First-principles data

| Formula | Theory | Remark | Ge_Rh–V_Rh pair migration barrier along [001] [eV] | Ge_Rh–V_Rh pair migration barrier along [1-20] [eV] | Energy barrier for Ge interstitial or interstitialcy migration along [001] [eV] |
|---|---|---|---|---|---|
| intergranular diffusion of Ge along the Σ5 (210)[001] symmetrical tilt boundary in fcc Rh | RPBE | the same calculation in r2SCAN missed its lab check | 0.93 | 1.41 | 1.04 |